DFT results

α-cristobalite SiO2(101) with a single-silanol density of 4.9 nm⁻², reaction O-H* + BCl3 + MeNH2 → O-BCl2* + MeNH2·HCl (first ligand exchange), computational cell spanning 1.63 nm^2 / r2SCAN+rVV10 / top of the slab's occupied states referenced to vacuum before the step -8.31 eV / slab LUMO energy relative to vacuum before the reaction step -1.59 eV / vacuum-referenced highest occupied level of the reacted slab once any volatile product has desorbed -8.07 eV / position of the reacted slab's lowest empty electronic state relative to E_vac after release of any product gas -1.74 eV